* Fe4Co2PdNi3 (space group Amm2, #38): PET-OMat-S (machine-learned potential) shear modulus (Hill average) 69.14 GPa, Young's modulus (Hill average) 181.1 GPa, Poisson's ratio (Hill average) 0.309, longitudinal speed of sound in a polycrystal 5.314 km/s, transverse speed of sound in a polycrystal 2.791 km/s, elastic Debye temperature 409.7 K